Simulation summary

Within r2SCAN+rVV10, trigonal WMo<sub>2</sub>Te<sub>4</sub>Se<sub>2</sub> (P3m1) is found to have a principal component of the electric field gradient at the tungsten site of -20.8 ×10²¹ V/m² and a η of the EFG at W of 0.00.
hexagonal SrGa<sub>3</sub> (P6<sub>3</sub>/mmc) was studied in r²SCAN, where its principal component of the electric field gradient at the strontium site equals -2.06 ×10²¹ V/m², its η of the EFG at Sr equals 0.00, its Sr quadrupolar coupling constant C<sub>Q</sub> (absolute value) equals 15.2 MHz, its highest Sr NQR frequency equals 2.53 MHz, its principal component of the electric field gradient at the gallium site equals 0.60 ×10²¹ V/m² and its η of the EFG at Ga equals 0.23.
RbNaCa2Nb4O13 (P4/mmm) was studied in r²SCAN, where its principal component of the electric field gradient at the rubidium site equals 1.88 ×10²¹ V/m², its η of the EFG at Rb equals 0.00, its Rb quadrupolar coupling constant C<sub>Q</sub> (absolute value) equals 6.06 MHz, its highest Rb NQR frequency equals 3.03 MHz, its principal component of the electric field gradient at the sodium site equals 0.21 ×10²¹ V/m² and its η of the EFG at Na equals 0.00.
Within r²SCAN, Sc2TaRh5B2 (P4/mbm) is found to have a principal component of the electric field gradient at the scandium site of -0.82 ×10²¹ V/m², a η of the EFG at Sc of 0.33, a Sc quadrupolar coupling constant C<sub>Q</sub> (absolute value) of 4.34 MHz, a highest Sc NQR frequency of 0.919 MHz, a principal component of the electric field gradient at the tantalum site of -1.84 ×10²¹ V/m² and a η of the EFG at Ta of 0.00.